MgHgZn2Se4 (I-42m) | r2SCAN+rVV10 shifted to the HSE06 gap | ordinary index no at 589 nm (E ⊥ c) 2.82 | refractive index along the c axis at 589 nm 2.84
Y6PdSi2 (P-62m) | r²SCAN | mean Y Bader volume 19.6 Å3 | mean Pd Bader volume 38.2 Å3 | mean Si Bader volume 37.2 Å3
monoclinic CsCaCuBr4 (P21/m) | r2SCAN+rVV10 | E_hull 37 meV per atom | atomization energy per atom 3.54 eV/atom | D_calc 4.28 g/cm3
trigonal ordered CaNi2Ge0.5Si0.5 (P-3m1) | r²SCAN | volume-normalized absorption cross section of a small nanosphere in water (400–700 nm) 27 μm²/μm³ | volume-normalized absorption cross section of a small nanosphere in water (700–1350 nm) 6.1 μm²/μm³
orthorhombic SrLaAgS3 (Pnma) | r2SCAN+rVV10 shifted to the HSE06 gap | n (E ∥ a, λ = 589 nm) 2.52 | refractive index along the b axis at 589 nm 2.57 | refractive index along the c axis at 589 nm 2.56
Cs2LiYF6 (Fm-3m) | r²SCAN | r²SCAN bandgap excluding SOC 8.52 eV
trigonal ordered Ba0.5Sr0.5MgSn (P-3m1) | r²SCAN | mean Ba Bader volume 31.7 Å3 | mean Sr Bader volume 21.1 Å3 | mean Mg Bader volume 10.9 Å3 | mean Sn Bader volume 59.2 Å3
monoclinic Na2ZrGeTe4 (P2/m) | r2SCAN+rVV10 | E_hull 21 meV per atom | atomization energy per atom 3.64 eV/atom | D_calc 5.21 g/cm3 | formation energy E_f calculated with spin–orbit coupling (SOC) -0.843 eV/atom
C2H7AsO2 (C2/c) | r2SCAN+rVV10 | E_hull 133 meV per atom | atomization energy per atom 3.86 eV/atom | D_calc 2.06 g/cm3
monoclinic K2Ba3Cu2Sb2S10 (C2/m) | r2SCAN+rVV10 | formation energy from the elements -1.2 eV/atom
trigonal AlPaVO6 (P312) | r²SCAN | E_hull 26 meV per atom | atomization energy per atom 6.79 eV/atom | D_calc 6.67 g/cm3 | formation energy E_f calculated with spin–orbit coupling (SOC) -3.281 eV/atom
Na3Mg2TaO6 (C2/m) | r²SCAN | magnesium electric field gradient (Vzz) 0.56 ×10²¹ V/m² | magnesium electric field gradient (EFG) asymmetry parameter 0.01 | absolute value of eQV_zz/h at the magnesium nucleus 2.70 MHz | frequency of the uppermost Mg NQR line 0.811 MHz | tantalum electric field gradient (Vzz) 13.2 ×10²¹ V/m² | tantalum electric field gradient (EFG) asymmetry parameter 0.13
orthorhombic InGa6Sn (Amm2) | r²SCAN | mean In Bader volume 22.5 Å3 | mean Ga Bader volume 19.7 Å3 | mean Sn Bader volume 24.3 Å3
tetragonal Mg4In3 (I4/mmm) | r²SCAN | plasma energy 7.47 eV | RMS Fermi velocity 11.8 ×10⁵ m/s | bulk resistivity × electron mean free path 10.7 ×10⁻¹⁶ Ω m² | minimum plasma energy ħω_p 6.24 eV | maximum plasma energy ħω_p 8.02 eV | resistivity × MFP along the best axis 9.45 ×10⁻¹⁶ Ω m²
monoclinic Tl2Zn3RhF12 (C2/m) | r²SCAN | electron effective mass at 21° from c* 9.7 m₀ | effective electron mass in the b direction 18 m₀ | conduction-band effective mass along the [10−1] axis 47 m₀
InBr2F (C2/m) | r2SCAN+rVV10 | E_hull 53 meV per atom | atomization energy per atom 3.19 eV/atom | D_calc 4.33 g/cm3